With GGA-PBEsol, we obtain for a neutral vacant Ni site (VNi) (next to 4 B, 4 Fe and 7 Ni) in monoclinic FeNi3B2 (C2) (36 atoms per supercell, pure elements as reference) a formation energy of 1.84 eV.
Calculations on tetragonal Na3CoO2 (P4_2/mnm) with r2SCAN+rVV10 (remark: doubtful: it includes the strain energy of another functional's geometry) yield a formation energy from the elements of -1.26 eV/atom.
With DFT-LDA, we obtain for a neutral Al-on-Sb antisite (site 1 of 2) in Al2PSb (R3m) (72-atom cell, from the pure elements) (remark: doubtful: it includes the strain energy of another functional's geometry) a formation energy of 2.02 eV.
Calculations on Au5Ga2Ge2 (C2/m) with r²SCAN yield a volume of 19.7 Å³ per atom.
With BEEF-vdW, we obtain for Ta substituting for Ti (TaTi) in delta′-Ti2N (I4_1/amd) (1 out of 20) an electronic DOS in a window of about ±0.4 eV centered on the Fermi energy of 0.516 states/eV per atom.
With DFT-LDA, we obtain for monoclinic LaYO4 (Cm) (remark: doubtful: it includes the strain energy of another functional's geometry) a formation energy from the elements of -3.27 eV/atom.
With GGA-PBEsol, we obtain for monoclinic Fe5O8 (C2/m) a volume of 9.4 Å³ per atom.
Calculations on B substituting for C (BC) in tetragonal MgLa2CoC (P4/mmm) (1 out of 6) with DFT-LDA yield an electronic DOS in a window of about ±0.4 eV centered on the Fermi energy of 0.665 states/eV per atom.
With GGA-PBEsol, we obtain for Re substituting for In (site 1 of 2) in bixbyite In2O3 (Ia-3) (1 in 16) (remark: doubtful: the moment doesn't fit the electron count, so bands are partly filled on this k-mesh) a total magnetization of the cell of 2.963 μ_B and a maximum local spin moment of 2.298 μ_B.
With r²SCAN, we obtain for triclinic AgPt3Au4Al8 (P1) a formation energy from the elements of -0.61 eV/atom.
With HSE, we obtain for the (100) surface of orthorhombic Pb2CdSSe2 (Imm2) (slab thickness = 10.3 Å) (remark: doubtful: it includes the strain energy of another functional's geometry) a surface energy of 0.51 J m-2.
Calculations on Pt substituting for Au (site 4 of 4) in Au4In3Sn3 (P3m1) (25% Pt) with HSE yield an electronic DOS in a window of about ±0.4 eV centered on the Fermi energy of 0.295 states/eV per atom.